Calculated properties

Ta5WAl2C4 [P-3m1], neutral Ta antisite on the Al site, simulation box of 48 atoms
functional: DFT (r2SCAN)
mean density of states in a window of roughly ±0.4 eV centred on EF: 0.299 states/eV per atom